Computed values

1. full-Heusler Fe2MnSi: PBEsol D(E) averaged from about 0.4 eV below to about 0.4 eV above EF 0.820 states/eV per atom, spin polarization around the Fermi energy 84.21 %, largest atomic spin magnetic moment 2.427 μ_B
2. Br2Cl4K2Ru (space group I4/mmm): PET-OMat-S (machine-learned potential) volume 29 Å^3/atom
3. Al4Pt3Rh (space group R3), Vac_Rh (q = 0) defect, 32-atom cell, from the pure elements: SevenNet-0 (machine-learned potential) formation enthalpy 1.6 eV
4. Pt6WZn (space group P4/mmm), Pt_Zn (q = 0) defect, 32-atom cell, from the pure elements: PBEsol formation enthalpy 1.6 eV
5. BaLu4O9Sr2 (space group R32): BEEF-vdW (remark: doubtful) hole eff. mass (directional harmonic avg.) 0.997 m₀
6. tetragonal double perovskite AgAuCl6Cs2, (100)-oriented surface, 7.2 Å film: HSE06 calculated bandgap energy 2.5 eV
7. AgMg4SrZn2 (space group R-3m), Cd_Ag defect, 14.3% Cd: HSE06 D(E) averaged from about 0.4 eV below to about 0.4 eV above EF 0.383 states/eV per atom
8. Cl6Cs2FeLi, film, in (110) orientation,, about 14 Å thick, with Br for the outermost Cl: PBEsol average nearest-neighbor distance 2.616 angstrom, thickness d from the bottommost to the topmost atom 14.27 angstrom, nearest-neighbor distance between a substituted site and the rest of the film 2.393 angstrom
9. SrB2C2, (100) film, about 8 Å thick ({110} on the underlying tetragonal axes): HISS conduction band minimum below the vacuum level 3.2 eV
10. ordered Mg0.5Zn0.5S (space group I-42d), (110)-oriented surface, 5.9 Å film: r2SCAN calculated Eg^dir 3.394 eV
11. InNi3Se2Sn (space group R-3m), Te_Se defect, 1 in 8: LAK (remark: doubtful: it includes the strain energy of another functional's geometry) substitution energy E_sub 0.9 eV
12. WMoCr, (100) film, about 9 Å thick (on the ordered crystal's own axes), with Mn for the outermost Cr: r2SCAN (remark: doubtful) work function Φ 4.0 eV
13. NiRh3 (space group Pmmm), (110)-oriented surface, 8.6 Å film: PET-OMat-S (machine-learned potential) E_surf 2.0 J/m²
14. Ag2S6TeV3 (space group P-62m), Cu_Ag defect, 1 in 6: r2SCAN D(E) averaged from about 0.4 eV below to about 0.4 eV above EF 0.441 states/eV per atom
15. Fe12B5Si (space group Immm), neutral Si-on-Fe antisite (14-fold site), 36-atom cell: r2SCAN (remark: doubtful: the cells may differ in a second way, such as a distortion that only some of them made, so their differences needn't come from the stated change) D(E) averaged from about 0.4 eV below to about 0.4 eV above EF 0.525 states/eV per atom, spin polarization around the Fermi energy -33.54 %, total magnetic moment per cell 52.05 μ_B, largest atomic spin magnetic moment 2.732 μ_B
16. HfN6Sc5 (space group C2/m), Mo_Sc defect (site 1 of 3), 1 in 15: vdW-DF-C09 (remark: doubtful: it includes the strain energy of another functional's geometry) substitution energy E_sub 3.4 eV
17. LaRuPd2Al4 (space group R-3m), neutral Al-on-Ru antisite, 32-atom cell, from the pure elements: MACE-MPA-0 (machine-learned potential) formation enthalpy 1.4 eV
18. CuO2Sr (space group Cmcm), W_Cu defect, 1 in 8: r2SCAN cell parameter a 3.625 angstrom, lattice constant b 16.11 angstrom, c lattice constant 4.051 angstrom, average distance from the impurity site to the 4 nearest atoms 1.874 angstrom, relative variation of the volume per atom 3.710 %
19. Au2BaSbSn (space group I-4m2): r²SCAN+SOC D(E) averaged from about 0.4 eV below to about 0.4 eV above EF 0.382 states/eV per atom
20. Au5Sn (space group R32): HSE06 D(E) averaged from about 0.2 eV below to about 0.2 eV above EF 0.221 states/eV per atom
21. CoNi3 (space group R-3m), (11-20) surface, 3.7 Å film: PBEsol work function Φ 4.6 eV
22. AuBi2Ni (space group P-3m1), (10-10)-oriented surface, 15.0 Å film: LDA (remark: doubtful: it includes the strain energy of another functional's geometry) E_surf 0.8 J/m²
23. AuNiTi2 (space group P4mm), (110)-oriented surface, 11.1 Å film: HSE06 work function Φ 4.4 eV
24. CCoY (space group P4_2/mmc): HSEsol D(E) averaged from about 0.4 eV below to about 0.4 eV above EF 0.219 states/eV per atom, spin polarization around the Fermi energy 21.95 %, largest atomic spin magnetic moment 1.816 μ_B
25. PdNi2Zn3, (110) film, about 8 Å thick, with Mn for the outermost Ni: r2SCAN work function Φ 4.6 eV
26. C3Hf4N4Ti3 (space group R3m), B_C defect (site 3 of 3), 11.1% B: r2SCAN cell parameter a 3.169 angstrom, c lattice constant 53.85 angstrom, average distance from the impurity site to the 6 nearest atoms 2.242 angstrom, relative variation of the volume per atom 0.559 %
27. MgN2Zr (space group I4_1/amd), (101)-oriented surface, 4.0 Å film: TM conduction band minimum below the vacuum level 2.4 eV
28. Pb3S2Sn2Te3 (space group Cm): r2SCAN calculated maximum bandgap in the neighbourhood of the Fermi energy 0.228 eV, calculated highest occupied to lowest unoccupied eigenvalue gap 0.228 eV
29. Fe5ScTa4 (space group P4/mmm): PBEsol compression modulus 207 GPa
30. VMnGa (space group I4mm), (100) surface, 11.8 Å film: r2SCAN (remark: doubtful) magnetization M 0.3 μB per atom
31. Sc3Zr (space group P4/mmm), (110)-oriented surface, 11.3 Å film: vdW-DF2 (remark: doubtful: it includes the strain energy of another functional's geometry) E_surf 1.1 J/m²
32. CdSeTe4Zn4 (space group R3m): PET-OMat-S+D3(BJ) (machine-learned potential) lowest optical phonon frequency at Γ (imaginary shown as negative) 19.46 cm-1